[EAM (force field)] Ta4AlW5 intermetallic [P4/mmm, #123], +0.5% biaxial strain in the (001) plane: strain energy per atom = 0.824 meV per atom, average in-plane stress (tensile positive) = 1.578 GPa
[r²SCAN] CdSrSbH [P3m1, #156]: E_f = -0.66 eV/atom
[AFQMC] RbNa2H3 [Immm]: atomisation energy per atom = 1.960 eV/atom
[MACE-MPA-0 (machine-learned potential)] BaPtSn3 intermetallic [I4mm, #107]: average volume per atom = 28.0 Å3/atom
[LDA (VWN)] La2Zn3 intermetallic [P-3m1, #164]: calculated band-gap energy = 0.00 eV
[M11] Rb4HCl3 [Cmmm, #65], at 6 GPa: calculated smallest direct gap = 9.659 eV
[EAM (force field)] ZrTa5Pt2 intermetallic [P-4m2, #115]: arithmetic mean of the Voigt and Reuss shear moduli = 51.13 GPa, Young's modulus (Voigt–Reuss–Hill average) = 139.7 GPa, elastic stiffness c11 = 295.8 GPa, elastic stiffness c12 = 113.9 GPa, elastic stiffness c13 = 112.6 GPa, elastic stiffness c33 = 292.7 GPa
[DFT-LDA] Cd3Hg2Zn3S8 [P3m1], at 1.5 GPa: calculated band-gap energy = 0.71 eV
[HSE06+BSE] lithium oxide (Li2O) [P42/mnm, #136], started as P42/mnm: Eb (lowest direct exciton) = 0.703 eV, optical gap (lowest bright exciton) = 4.402 eV, BSE refractive index at 589 nm = 1.899 [lab value: Li2O (Fm-3m): refractive index 1.64 (at 590 nm)]
[DFT-LDA] In3BAsSb3 [R3m, #160] (remark: doubtful: it includes the strain energy of another functional's geometry): E_f = 0.20 eV/atom
[r2SCAN+D3(BJ)-ATM] CsKLi2ZrSe4 [P2] (remark: doubtful: it includes the strain energy of another functional's geometry): Cs2Li2ZrSe4–K2Li2ZrSe4 mixing energy (C222 endmembers as reference) = 5.541 meV per atom
[PET-MAD-S 1.6+D3(BJ) (machine-learned potential)] scandium selenide (Sc2Se3) [P-3m1, #164]: E_f = -1.92 eV/atom